First-principles data

With rev-vdW-DF2, we obtain for the reaction Ru(cymene)(chd)* → Ru(cyclo[C(CH(CH2)(CH3))CHCHC(CH3)CHCH])(chd)* + H* on Ru(10-15) precovered with 11.8 H per nm² (1.69 nm² cell, chd: 1,3-cyclohexadiene, cymene: p-cymene) (remark: this method missed its lab check on clean surfaces' barriers; an adsorbate's ring lies on the surface, and has nearly left its metal; an adsorbed state may be short-lived; it may split as it lands; the barrier may be far too high, as the path may not begin at the reactant's lowest pose) an activation barrier from the adsorbed reactant of 1.13 eV.
Calculations on HfSSe on ZrS₂ with the S plane at the interface (S-Hf-Se upward), sliding from AbC AcB to AbC BaC stacking (stacking listed bottom to top, anions in uppercase, layers strained to a common in-plane lattice constant) with optB86b-vdW (remark: not checked against measurements; sensitive to the choice of valence shells) yield an interlayer binding energy (in AbC AcB stacking) of 20.69 meV/Å², a sliding barrier (out of AbC AcB stacking) of 12.46 meV per unit cell, a sliding barrier per area (out of AbC AcB stacking) of 1.073 meV/Å², a sliding barrier (out of AbC BaC stacking) of 11.20 meV per unit cell and a peak interlayer shear stress (out of AbC AcB stacking) of 251 MPa.
With r2SCAN ΔSCF on r2SCAN+rVV10 geometries, we obtain for a surface O atom (bonded to Hf, and to Mo of the adsorbate; 0.7 Å above the adsorbate-free surface's top heavy atom) beside reacted MoF6 (split into F5Mo (on O) and F (on Hf)) on aminated monoclinic HfO₂(001) with 3.8 × 10¹⁴ cm⁻² bridging NH₂ and 3.8 × 10¹⁴ cm⁻² bridging OH (adsorbate coverage of 0.95 per nm²) (remark: its lab check passed, but had no case like this; the surface is metastable, as it has a lower form; other products may be lower; less sure, as electrons probably drifted into a level that the hole pulls down) a core-level O 1s binding energy (from the vacuum level of the adsorbate-free surface, calibrated to one measured line) of 535.85 eV, a core-level O 1s binding-energy shift (relative to the substrate's own line) of 1.14 eV and a final-state (screening) part of the O 1s shift (relative to the substrate's own line) of -0.05 eV.
With TASK on r2SCAN geometries, we obtain for MgZnO2 (Pmc21) with Nb on 3.12% of the Mg sites (6.6×10²⁰ cm⁻³) (ordered alloy, periodic array of neutral dopants, at the undoped r2SCAN lattice, no spin-orbit coupling) (remark: not checked against measurements) a computed mean energy of the majority-spin Nb d level in the gap (above the valence band edge) of 3.20 eV, a computed bottom of the majority-spin Nb d level in the gap (above the valence band edge) of 3.19 eV, a computed top of the majority-spin Nb d level in the gap (above the valence band edge) of 3.21 eV, a filling of the majority-spin Nb d level in the gap of 100 % and a share on Nb of the majority-spin Nb d level in the gap of 80 %.
With r2SCAN+rVV10, we obtain for InMe3 adsorbed on GaN(10-10), with one OH on each top Ga and one H on each top N (coverage 1.01 per nm², intact) (remark: not checked against measurements; at best metastable, as a reacted form is lower in r2SCAN+rVV10) an adsorption energy (negative if bound) of -1.07 eV.
With r2SCAN with a full core hole, we obtain for the O atom (of those within 4 Å) whose 1s level changes most at an O vacancy (charge +2) in In-Ga-Zn oxide (amorphous, 4:2:3 metal atomic ratio) (remark: such values missed their lab check; a learned potential made the glass; some sites aren't minima in HSE06; some sites include a lasting rearrangement of the glass) a scatter (1σ) of the shift of the centroid of the O K-edge absorption (over 24 sites) of 0.19 eV, a shift of the centroid of the O K-edge absorption (relative to the same atom without the defect, mean over the 5 sites where it's bonded to 2 In, 1 Ga and 1 Zn) of 0.04 eV, a shift of the centroid of the O K-edge absorption (relative to the same atom without the defect, mean over the 3 sites where it's bonded to 3 In) of -0.06 eV and a shift of the centroid of the O K-edge absorption (relative to the same atom without the defect, mean over the 3 sites where it's bonded to 3 In and 1 Zn) of -0.08 eV.
With G0W0@ωB97X-D3(BJ)//ωB97X-D3(BJ), we obtain for gaseous MnOBr2 (name: dibromooxomanganese) (remark: not checked against measurements) a binding energy of occupied level 7 (counted from the highest, with levels of like energy grouped) of 11.5 eV, a binding energy of occupied level 8 (counted from the highest, with levels of like energy grouped) of 11.7 eV, a binding energy of occupied level 9 (counted from the highest, with levels of like energy grouped) of 12.1 eV, a binding energy of occupied level 10 (counted from the highest, with levels of like energy grouped) of 12.3 eV, a binding energy of occupied level 11 (counted from the highest, with levels of like energy grouped) of 12.4 eV and a binding energy of occupied level 12 (counted from the highest, with levels of like energy grouped) of 13.2 eV.
Calculations on the reaction Co(iPr-amd)2(g) + 2 SiH3N(CH3)2(g) → CoSi2(s) + 4 CH2CNCCH(g) + 2 CH3NCH2(g) + 15 H2(g) (iPr-amd: N,N'-diisopropylacetamidinate) with RPBE//rev-vdW-DF2 (remark: this method missed its lab check, putting depositions too far uphill) yield an electronic reaction energy of 21.31 eV, a reaction free energy with each gas at 1 bar (200 °C) of 5.78 eV, a reaction free energy with each gas at 1 bar (300 °C) of 3.24 eV and a reaction free energy with each gas at 1 bar (400 °C) of 0.66 eV.
Calculations on substitutional Ce on the Si site in zircon-type ZrSiO₄ with DD-RSH-CAM yield a distance from the Ce atom to its nearest neighbour, O (charge -1) of 2.11 Å, a displacement of the Ce atom from the lattice site (charge -1) of 0.72 Å, a distance from the Ce atom to its nearest neighbour, O (charge -2) of 2.11 Å, a displacement of the Ce atom from the lattice site (charge -2) of 0.84 Å, a distance from the Ce atom to its nearest neighbour, O (charge -3) of 2.12 Å and a displacement of the Ce atom from the lattice site (charge -3) of 0.94 Å.
Calculations on P-precovered Ir(111) (5.0 P per nm²) with adsorbed IrH(PF₃)₃ (1.61 nm² surface supercell) with rev-vdW-DF2 yield a net Bader charge on the adsorbate of -0.11 e, a work function change on adsorption of 0.08 eV and a highest harmonic wavenumber of the adsorbate of 2055 cm-1.
With HISS, we obtain for the As–Sb complex (As_Si–Sb_Si) in Si (spin magnetic moments of 0 and 1 μB in charge states +2 and +1, respectively) (remark: the pair isn't bound at some charges; such barriers missed their lab check, and real ones can be far lower) a classical capture barrier from the configuration-coordinate curves (hole capture at charge +1) of 0.92 eV.
Calculations on the aqueous cleavage of the Si-Ge bond of Si(GeH3)(OH)2-GeH3 (a cluster model of SiGe) by HF (2 further explicit waters, etchant at 1 mol/L, associative path) with r2SCAN-D4/SMD//B3LYP-D4 (remark: this method missed its lab check; in ωB97M-V/SMD it lies below a neighboring minimum, so is no barrier from that side) yield a Gibbs energy of the third transition state relative to the separated reactants (2 H transfers, 25 °C) of 30.2 kJ/mol.
With HSE06 hybrid DFT, we obtain for Be on C's site next to Ge on C's site in C (Fd-3m) (charge -1, spin 1/2, about C3v symmetry, nucleus: C with 3 C at 1.51 to 1.53 Å and 1 Be at 1.61 Å, 2.52 Å from the atom with the most spin, mean of 3 alike) an isotropic ¹³C hyperfine coupling a of 21.4 MHz, an axial ¹³C hyperfine coupling b (A∥ = a + 2b) of 8.10 MHz, a net spin on the atom (in its Voronoi cell) of 0.065 electrons, a net s spin on the atom (in its PAW sphere) of 0.004 electrons and a net p spin on the atom (in its PAW sphere) of 0.039 electrons.
Calculations on an H atom (of a hydroxyl; nearest O at 0.988 and 1.80 Å; its O has Zn at 2.14 Å (which has 4 O), In at 2.24 Å (6 O), In at 2.38 Å (6 O)) at interstitial H (charge -1; as a hydroxyl; nearest metals In at 2.6 Å, In at 2.6 Å, In at 2.8 Å, In at 2.9 Å and Zn at 2.9 Å) in In-Ga-Zn oxide (amorphous, 10:1:1 metal atomic ratio) with HSE06 on r2SCAN geometries (remark: such values missed their lab check, which had only other elements; a learned potential made the glass; metals trap two of the electrons, and in HSE06 such forms are almost never as stable as charge +1; includes a lasting rearrangement of the glass) yield a quadrupole coupling C_Q of ²H of 0.224 MHz and a field-gradient asymmetry η of 0.05.
Calculations on an H-decorated V_Si near the Si₃N₄/Si(001) interface (in the silicon, 1.2 Å away from interface 1) with HISS (remark: one site in one model; includes a wider rearrangement of the stack; the carrier is trapped on other atoms nearby; not checked against measurements) yield a passivation reaction energy (negative if exothermic) exchanging atoms with H2 molecules (Fermi level at mid-gap of Si) of -1.88 eV.
Calculations on a primary O recoil in Si₂N₂O (sinoite structure, c < b < a, PKA bonded to 2 Si, 200-atom supercell, 0 K, recoil along [-0.15 1 0.99], 64° from the direction to a bonded neighbor, impact parameter 0.7 Å with the O atom 3.3 Å ahead, single trajectory, PKA energy 15.7 eV) with r2SCAN meta-GGA (remark: not checked against measurements) yield an energy stored in the relaxed damage of 8.48 eV.
With r2SCAN+rVV10, we obtain for one Kr atom in amorphous phase of TiSi₂O₆ (at one cell's bottleneck, in a ring of 2 Ti, 4 Si and 6 O atoms, centred 2.2 Å from the nearest atom of the undisturbed glass, closest contact Kr to O 2.73 Å) (remark: a learned potential made the glass; bonds of the glass change) a length of the hop over the barrier of 6.9 Å, a largest net move of an atom of the glass in the hop over the barrier of 0.4 Å, a barrier of that single hop from its shallower side (at coarser settings) of 1.89 eV and a barrier of that single hop from its deeper side (at coarser settings) of 1.94 eV.
Calculations on the Si–vacancy complex (Si_Ga–Va_Ga) in GaAs (charge 0, spin 1, about C1 symmetry, nucleus: Ga with 4 As at 2.45 to 2.47 Å, 2.45 Å from the atom with the most spin) with PBEsol on HSE06 geometries (remark: the ground state is unsure; the isotropic part lacks core polarization) yield an isotropic ⁶⁹Ga hyperfine coupling a of -13.3 MHz and an axial ⁶⁹Ga hyperfine coupling b (A∥ = a + 2b) of 2.14 MHz.
With r2SCAN+rVV10, we obtain for a C atom (bonded to 2 H, N and C) of intact adsorbed EtNH2 on bare NiAl(110) (coverage 1.08 per nm²) a bond length C-H of 1.09 Å, a bond length C-N of 1.48 Å, a bond length C-C of 1.52 Å and a height above the adsorbate-free surface's top heavy atom of 3.1 Å.
With optB86b-vdW on r2SCAN geometries, we obtain for dissolved Co in IrSi (Pnma) (rich limits set by the pure elements or spontaneous vacancies, ignoring other compounds) (remark: not checked against measurements) an equilibrium activation energy of diffusion as an interstitial, from its most stable site (Ir-rich) of 2.73 eV and an equilibrium activation energy of diffusion as an interstitial, from its most stable site (Si-rich) of 4.03 eV.
Calculations on an O atom (bonded to 1 In and 3 Zn; to 2 In and 3 Zn without the defect; 2.66 Å from the defect) at an O vacancy holding one H (charge +1; as H on metal; the missing O was bonded to 4 Zn; nearest metals Zn at 1.9 Å, Zn at 1.9 Å, Zn at 2.1 Å, Zn at 2.6 Å and Zn at 3.2 Å) in amorphous In-Zn-O with In:Zn = 1:5 with HSE06 on r2SCAN geometries (remark: such values missed their lab check; a learned potential made the glass) yield a quadrupole coupling C_Q of ¹⁷O of 1.40 MHz.
Calculations on C on Al's site next to Mg on Al's site in α-Al2O3 (R-3c) (in its lowest form at each charge) with r2SCAN meta-GGA (remark: not checked against measurements) yield a transition level above valence band (0/-1) of 4.25 eV, a pressure coefficient of the transition level's height above the valence band (0/-1) of -10 meV/GPa and a pressure coefficient of the transition level's depth below the conduction band (0/-1) of 60 meV/GPa.
Calculations on gaseous AsCl2(OtBu) (name: (tert-butoxy)dichloroarsine) with binary-encounter-Bethe (BEB) theory on G0W0 levels//ωB97X-D3(BJ) (remark: not checked against measurements) yield a total electron-impact ionization cross section at 100 eV of 22.8 Å², a total electron-impact ionization cross section at 200 eV of 17.8 Å², a total electron-impact ionization cross section at 500 eV of 10.4 Å² and a total electron-impact ionization cross section at 1000 eV of 6.24 Å².
With r2SCAN-D4//ωB97X-D3(BJ), we obtain for the gas-phase ion-pair formation e⁻ + P(OH)(OiPr)2 → P(OiPr)2⁺ + OH⁻ + e⁻ (remark: not checked against measurements) a thermochemical threshold energy at 0 K of 8.73 eV.
Calculations on substitutional Be on the Ga site in ZnInGaO₄ (R3m, no. 160) (ordered host, 1×10²⁰ defects per cm³ in charge state -1, at 300 K, within the RTA, excluding free-carrier scattering) with HSE06 (partly with r2SCAN force constants) + T-matrix and Boltzmann transport (remark: the same calculation in r2SCAN missed its lab check on dopants that give free carriers; the defect's scattering is probably a little low; the real, disordered material conducts heat much less well) yield a phonon mean free path (below which 50% of the heat is carried) of 200 nm.
With r2SCAN+rVV10, we obtain for Hf(NMe2)4 adsorbed on Ge(100)-(2×1), with one SH and one H on each dimer, and every SH on the same side of the row (adsorbed without dissociation, 0.78/nm²) (remark: not checked against measurements; at best metastable, as a reacted form is lower in r2SCAN+rVV10) an adsorption energy (negative if bound) of -0.79 eV.
Calculations on the vacancy–H complex (Va_Ge–Hᵢ) in alpha-quartz GeO₂ (q = -3, point group C1) with PBEsol at r2SCAN's lattice yield a bond length H-O (at the defect, 72-site cell, one k-point) of 1.123 Å and a distance H···O (to the nearest acceptor that the defect's H faces, 72-site cell, one k-point) of 1.339 Å.
Calculations on Ce-doped MgZnO₂ (Pmc2₁), 6.25% Ce_Zn, 1.3×10²¹ cm⁻³ (ordered alloy, neutral dopants in a periodic supercell, undoped r2SCAN lattice parameters, without SOC) with TASK on r2SCAN geometries (remark: not checked against measurements) yield a magnetic moment per dopant of 1.03 μB, a magnetic moment on Ce of 0.97 μB and a magnetic moment on Ce's neighbors of -0.05 μB.
Calculations on a vacant O site near the interface of SiO₂ on the (001) surface of Si₀.₇₅Ge₀.₂₅ strained to Si (5.7 Å into the amorphous SiO2 from interface 1, total charge 0, reaction: Si-Si + NH3 → Si-NH2 + H-Si) with r2SCAN+rVV10 + transition-state theory with a kT/h prefactor (remark: one path at one site in one model; an end point may not be fully relaxed; may include a change elsewhere in the stack; not checked against measurements) yield a log10 of the zero-point-corrected forward rate per second (at 125 °C) of -2.1, a log10 of the zero-point-corrected forward rate per second (at 400 °C) of 4.3, a log10 of the zero-point-corrected reverse rate per second (at 125 °C) of -16.0 and a log10 of the zero-point-corrected reverse rate per second (at 400 °C) of -3.9.
With r2SCAN+rVV10, we obtain for monolayer TaOClBr of NbOI₂ type, Cl-top and Br-bottom (undisplaced configuration, lattice relaxed independently) (remark: not checked against measurements; it has no polar well) an energy relative to the polar form of 0.0 meV per 8-atom cell.
Calculations on an In atom (bonded to 6 O; 3.89 Å from the defect) at an O vacancy with one H 2.5 Å away (charge -1; as H on metal; the missing O was bonded to 3 In; the metals nearest to the vacant site are In at 1.6 Å, In at 1.9 Å, In at 2.2 Å, Ga at 3.2 Å and In at 3.5 Å) in amorphous In-Ga-O with In:Ga = 1:1 with LAK on r2SCAN geometries (remark: such values missed their lab check, which had only other elements; a learned potential made the glass; metals trap two of the electrons, and in HSE06 such forms are almost never as stable as charge +1) yield a quadrupole coupling C_Q of ¹¹⁵In of -170 MHz.
Calculations on Ga on the Si site near the a-SiO₂/a-InGaZnO₄ heterointerface (interface model 2) (z = 5.7 Å into a-SiO₂ (z = 0 at interface 1), bonding neighbors: 4 O) with HISS (remark: one site in one model; shallow levels aren't counted) yield a stable charge with the Fermi level at the VBM of amorphous InGaZnO4 of 0.00 e and a stable charge with the Fermi level at the CBM of amorphous InGaZnO4 of -1 e.